rev-vdW-DF2 gives the band of the skeletal bend at Al bonded to two Cl and two O (mixed with the Al-Cl stretch of Cl bonded to Al and In; Zn-O stretch of O bonded to Al and two Zn; one mode per cell) at the reacting site before the step O-AlCl2* + H2O → O-AlCl(OH)* + HCl (earlier: AlCl3 monomer binds at O-H and loses Cl as HCl) on a-InGaZnO₄ surface at a coverage of 6.9 OH/nm² (simulation cell of 1.2 nm²) (remark: such values missed their lab check in r2SCAN+rVV10; one small patch, and a learned potential made the glass; less sure, as it couples to atoms that were held) an ω_harm of 429 cm-1.
HSE06-D3(BJ)//r2SCAN+rVV10 gives the reaction O-Co(C5H5)* + NH3 → O-Co(NH2)* + CpH (co-reactant's ligand exchange; following O-H* + CoCp2 → O-Co(C5H5)* + CpH; the grafted Co is bonded to one O and one OH of the surface) on α-cristobalite SiO₂(101) surface with a single-silanol density of 4.9 nm⁻² (surface supercell of 1.63 nm²) (remark: r2SCAN+rVV10 missed its lab check on barriers; a spin crossing wasn't calculated; the reference surface isn't in its lowest form) an E_a (relative to the adsorbed state) of 1.93 eV, a backward barrier from the adsorbed products of 0.35 eV and an overall energy barrier including desorption (largest rise from any state to a later one) of 2.14 eV.
rev-vdW-DF2 gives the band of the rock of GeH3 bonded to Ge (mixed with the rock of GeH3 bonded to Si; 2 modes per cell) at the reacting site after the step Ge2H6(g) → GeH3* + GeH3* (at the two atoms of one dimer (bare Si and bare Ge)) on otherwise H-covered Si(001)-2×1 (2.4 nm² cell) (remark: the product may have lower forms) an intensity-weighted average harmonic wavenumber of 438 cm-1.
r2SCAN on HSE06 geometries gives Mg on Hf's site next to Ti on Hf's site in HfO2 (space group Pca21) (charge -1, spin 1/2, about C1 symmetry, nucleus: Hf with 7 O at 2.03 to 2.27 Å, 2.24 Å from the atom with the most spin) (remark: this charge is never the stable one; the electron may be partly the host's own; the isotropic part lacks core polarization) an A_iso(¹⁷⁷Hf) of -16.1 MHz and a dipolar ¹⁷⁷Hf hyperfine coupling constant T (A∥ = a_iso + 2T) of -0.64 MHz.